Computed values

Crystal & Case & Functional & Remark & Energy difference ΔE w.r.t. the monoclinic (m) film [meV per formula unit] \\
\hline
antipolar orthorhombic (Pbca) HfO2 with Al on 6.25% of the cation sites and Ta on 6.25% of the cation sites & clamped to the polar phase's (001) plane at +2% biaxial strain, in its own lowest orientation, one quasi-random Hf28Al2Ta2O64 cell & DFT (LDA) & not checked against measurements & 79.6 \\